DFT results

Crystal, System, Method, Wiberg bond order (WBO) of the silicon–silicon bond to the leaving group, IAO atomic charge at the Si centre [e], Intrinsic atomic orbital (IAO) charge of the departing silicon [e]
"first intermediate in the aqueous cleavage of the Si-Si bond of Si(OH)2-Si on an edge of a ten-atom cage cut from silicon and capped with H, as on a (100) face (a cluster model of silicon) by OH⁻ with N(CH3)4⁺", "3 further explicit waters, etchant at 1 mol/L, its parts already together, associative path; at this point: adduct", ωB97M-V/SMD//B3LYP-D4, 0.70, 1.26, -0.12
second intermediate on the aqueous NH2O⁻ pathway for breaking the Si-Si bond of the SiF3-SiH3 silicon cluster, "3 further explicit waters, etchant at 1 mol/L, associative path; at this point: adduct", ωB97M-V/SMD//B3LYP-D4, 0.82, 1.61, 0.21